Formula; System; Functional; Remark; Initial-state Si 2p binding-energy shift from the perfect crystal (one atom 1.3 Å from the defect's centre) [eV]; Initial-state Si 2p binding-energy shift from the perfect crystal (mean over 2 atoms 2.5 Å from the defect's centre) [eV]; Initial-state Si 2p binding-energy shift from the perfect crystal (mean over 2 atoms 2.6 Å from the defect's centre) [eV]; Initial-state Si 2p binding-energy shift from the perfect crystal (one atom 3.3 Å from the defect's centre) [eV]; Initial-state Si 2p binding-energy shift from the perfect crystal (one atom 3.5 Å from the defect's centre) [eV]; Initial-state Si 2p binding-energy shift from the perfect crystal (one atom 4.5 Å from the defect's centre) [eV]
4H-silicon carbide; (P_C + B_C) complex, 4H structure, net charge 0, on one carbon site having 4 silicon atoms 1.89 Å away and another having 4 between 1.88 and 1.90 Å away; DFT-r2SCAN; "such values missed their lab check; the frozen core may make Si's shifts 10 to 20% too large"; -0.65; -0.68; 0.08; -0.73; 0.07; -0.07